| formula | system | theory | remark | initial-state ΔBE(O 1s) vs. the O mean in the defect-free film [eV] | O 1s binding energy shift in the initial-state approximation, relative to the same atom without the defect [eV] |
|---|---|---|---|---|---|
| amorphous In-Ga-O with In:Ga = 3:1 | O atom (bonded to 4 In; 2.96 Å from the defect) at interstitial H (charge +1; as a hydroxyl; nearest metals In at 2.4 Å, Ga at 2.7 Å, In at 2.7 Å, In at 2.8 Å and In at 2.9 Å) | r2SCAN meta-GGA | not checked against measurements; a learned potential made the glass; without the cell's charged background, about 0.2 eV higher per unit of positive charge; with the core hole its sign may differ | -0.24 | 0.14 |
| amorphous InGaZnO4 | O atom (bonded to 2 In, 1 Ga and 1 Zn; 2.33 Å from the defect) at an O vacancy (charge 0; the missing O was bonded to 2 In, 1 Ga and 1 Zn; nearest metals In at 2.0 Å, In at 2.1 Å, Ga at 2.4 Å, Zn at 2.4 Å and In at 3.2 Å) | r2SCAN meta-GGA | not checked against measurements; a learned potential made the glass; with the core hole its sign may differ | 0.48 | 0.47 |
| amorphous In-Zn-O with In:Zn = 1:2 | O atom (bonded to 3 In and 1 Zn; 2.87 Å from the defect) at an O vacancy holding one H (charge +1; as H on metal; the missing O was bonded to 2 In and 2 Zn; nearest metals Zn at 1.9 Å, In at 2.1 Å, In at 2.3 Å, Zn at 2.9 Å and Zn at 3.5 Å) | r2SCAN meta-GGA | not checked against measurements; a learned potential made the glass; without the cell's charged background, about 0.2 eV higher per unit of positive charge; with the core hole its sign may differ | 0.05 | 0.14 |
| amorphous Ga-Zn oxide (Ga:Zn = 5:1) | O atom (bonded to 2 Ga and 1 Zn; 2.18 Å from the defect) at an O vacancy (charge +2; the missing O was bonded to 3 Ga and 1 Zn; nearest metals Ga at 2.1 Å, Ga at 2.3 Å, Ga at 2.8 Å, Zn at 2.9 Å and Ga at 3.1 Å) | r2SCAN meta-GGA | not checked against measurements; a learned potential made the glass; includes a lasting rearrangement of the glass; without the cell's charged background, about 0.2 eV higher per unit of positive charge; with the core hole its sign may differ | 0.17 | 0.52 |